With HSE06-D3(BJ)//r2SCAN+rVV10, we obtain for AsH3 adsorbed on H-terminated Si0.5Ge0.5(100)-(2×1) (one H per dimer atom) (1.22 nm² cell) (remark: not checked against measurements; one random arrangement of the alloy) a molecular adsorption energy (negative if bound) of -0.36 eV.
Calculations on a Ga atom (bonded to 4 O; to 5 O without the defect; 2.24 Å from the defect) at an O vacancy (charge +2; the missing O was bonded to 2 Ga and 3 Zn; nearest metals Zn at 2.1 Å, Ga at 2.2 Å, Zn at 2.4 Å, Zn at 2.4 Å and Ga at 2.8 Å) in InGaZnO4 in a low-density amorphous state at 5.53 g/cm³ with HSE06 on r2SCAN geometries (remark: such values missed their lab check; a learned potential made the glass; includes a lasting rearrangement of the glass) yield a C_Q(⁷¹Ga) of -18.1 MHz.
With transition-state theory on r2SCAN+rVV10, we obtain for the reaction Hf(NMe2)4 → HfC8H24N4(H)* (in which the surface's O-H bond parts, with what it took from the surface in brackets; Hf(NMe2)4 = tetrakis(dimethylamido)hafnium) at a full inhibitor layer of ethanol (bound by EtOH + OH* → C2H5O* + H2O; 5.9 per nm²) on non-crystalline HfO2 with 6.7 surface OH groups per square nanometer (1.19 nm² cell, gas at 10 Pa) (remark: not checked against measurements; a product has no bond to the surface, and might desorb; one patch of a glass that a learned potential made; the product can fall back, so it assumes a further step that takes 1 s; with estimated vibrations) a log10(r_net / s⁻¹) per site at 150 °C, competing reactions neglected of -32.9, a log10(r_net / s⁻¹) per site at 250 °C, competing reactions neglected of -30.6 and a log10(r_net / s⁻¹) per site at 350 °C, competing reactions neglected of -29.0.
Calculations on H–H bond breaking (H2* → 2 H*) on Rh(111) at an acac precoverage of 2.5 per nm² (1.57 nm² cell, acac: acetylacetonate) with optB88-vdW//rev-vdW-DF2 (remark: not checked against measurements) yield a reaction energy at infinite separation of the adsorbed species of -0.11 eV.
With r2SCAN on HSE06 geometries, we obtain for the arsenic-magnesium pair (As_Si–Mg_Si) in α-quartz SiO2 (charge 0, spin 1/2, about C1 symmetry, nucleus: O with 2 Si at 1.61 to 1.62 Å, 2.62 Å from the atom with the most spin) (remark: HSE06, which gave the structure, may spread the hole too far) a ¹⁷O C_Q of -4.98 MHz and a spin density integrated over the atom's Voronoi cell of 0.019 electrons.
Calculations on a free-standing 1.28 nm thick (0001) film of WC (space group P-6m2) (9 atomic layers, both faces W-terminated, 300 K, current along [11-20]) with PBEsol on rescaled r2SCAN geometries (remark: not checked against measurements) yield a ballistic Landauer conductance per width of 6.99 G₀/nm, a specific ballistic conductance G_b/A of 0.426 ×10¹⁵ S/m², an area-normalized ballistic conductance relative to bulk of 1.40 and a σ/σ_bulk in the constant relaxation time approximation with τ = τ_bulk of 1.44.
Calculations on carbon replacing aluminum (C_Al) in α-Al2O3 (space group R-3c) (neutral, 1 unpaired electron, C relaxed off the site, 1e20 defects/cm³, averaged over directions) with HSE06 (partly with r2SCAN force constants) + T-matrix and Boltzmann transport (remark: the same calculation in r2SCAN missed its lab check; leaves out scattering by the defect's spin or reorientation) yield a κ_L reduction at 300 K of 16 % and a Δ(1/κ) at 300 K of 5.2 m K/kW.
Calculations on the surface dissociation step HCN* + * → CN* + H* on Al/Ni-terminated NiAl(110) with harmonic transition-state theory on r2SCAN+rVV10//rev-vdW-DF2 (remark: the same calculation in rev-vdW-DF2 missed its lab check on barriers) yield a decadic logarithm of the forward rate coefficient in s⁻¹ at 200 °C of 2.9, a decadic logarithm of the forward rate coefficient in s⁻¹ at 300 °C of 4.7, a decadic logarithm of the forward rate coefficient in s⁻¹ at 400 °C of 6.0, a log10(k_rev/s⁻¹) at 300 °C, per site at unit coverages of 2.2 and a base-10 logarithm of the reactive sticking coefficient at 300 °C of -0.1.